Calculated properties

O12PaPu6 in R-3, rhombohedral; DFT (r2SCAN); computed E_gap: 0.00 eV